Simulation summary

We ran r²SCAN+U on Pb2VTcO6 (space group P4/nbm) and found that its net magnetic moment μ is 0.00 μB per atom.

When K4BaTe3 (space group I4/mcm) is calculated with DFT (PBE), the formation energy per atom is -1.14 eV atom⁻¹.

When Be3(SO4)2Cl2 (space group I-4) is calculated with an optimally tuned hybrid, the theoretical bandgap energy is 10.94 eV.

When LaPtSn (space group P-62m) is calculated with DFT (r2SCAN), the shear modulus of elasticity is 47 GPa and the Young's modulus (Y) is 122 GPa.

We ran DFT (r2SCAN) on CrPSe3 (space group Cmc21) and found that its net magnetic moment μ is 0.60 μB per atom.

When Ti2O2(BO3) (space group C2/c) is calculated with DFT (PBE), the formation energy per atom is -2.77 eV atom⁻¹.

When IrVO4 (space group Pc) is calculated with DFT (r2SCAN), the volume per atom is 10.2 Å³ per atom.

We ran r²SCAN+D3 on Y3AlC3 (space group Pmma) and found that its formation energy per atom is -0.53 eV atom⁻¹.

When calcite calcium carbonate is calculated with diffusion Monte Carlo on cohesion (with LDA's fixed nodes), the diffusion Monte Carlo cohesive energy is 5.98 eV atom⁻¹. Measurements on it find a cohesive energy of 2849.3 kJ/mol (298 K, enthalpy of atomisation at 298.15 K).

We ran DFT (r2SCAN) on Fe5Co3 (space group P4/mbm) and found that its density ρ is 8.31 g/cm^3, its E_hull (compound itself excluded from the hull) is -1 meV per atom, its cohesive energy is 4.87 eV atom⁻¹ and its Fermi-level density of states is 0.25 per eV per atom.

We ran DFT (PBE) on Dy3Ir3Sb2 (space group Cmcm) (remark: 4f moments left out) and found that its net magnetic moment μ is 0.00 μB per atom.

When CoCr2O7 (space group C2) is calculated with r²SCAN+U, the formation energy per atom is -1.56 eV atom⁻¹.